CaMg₂Sb₂ (P3̄m1, No. 164), (0001)-oriented surface, d_slab = 15.2 Å by HSE06@PBE -> calculated smallest direct gap 2.237 eV
2H-tungsten disulfide, 2D sheet, 4 ML by HSE06@PBE -> calculated smallest direct gap 2.284 eV; vs expt.: bulk WS2 (P63/mmc): smallest direct gap 1.98 eV (300 K, A exciton transition energy, exciton binding not added)
InGaAlN₃ (P3m1, No. 156), (112̄0)-oriented surface, d_slab = 9.9 Å by PBE0@PBE -> calculated smallest direct gap 2.607 eV
Si₂CN₄ (Aea2, No. 41), (100)-oriented surface, d_slab = 11.1 Å by HSE06@PBE -> calculated smallest direct gap 5.160 eV